{"formula": "Al(N(CH3)2)3 adsorbed on Al/Cu-terminated η2-CuAl(001) (axes b < c < a)", "xc": "rev-vdW-DF2", "zero-point energy change on adsorption [eV]": 0.04, "net Bader charge on the adsorbate [e]": -0.39, "work function change on adsorption (one adsorbate per 1.48 nm²) [eV]": -0.50, "highest harmonic wavenumber of the adsorbate [cm-1]": 3020}